Simulation summary

Within DFT (r2SCAN), the bismuth niobium selenide BiNb4Se8 (space group Imm2) is found to have a mean net atomic charge of Bi from Bader analysis of 1.01 e, a mean net atomic charge of Nb from Bader analysis of 1.40 e and a mean net atomic charge of Se from Bader analysis of -0.83 e.